Computed values

[DFT-r2SCAN] TiZn₁₆ (Cmcm): hyperbolic bandwidth = 0.00 eV, average interband contribution to Im(ε) in the 800–2500 nm range = 64